Q: What does DFT (LDA) give for tetragonal Be2CLi2S (No. 99)?
A: The volume is 9.9 Å³ per atom.

Task: estimate the PBE+U result for orthorhombic ordered Sn0.5Si0.5O2 (No. 65).
Answer: volume 10.2 Å³ per atom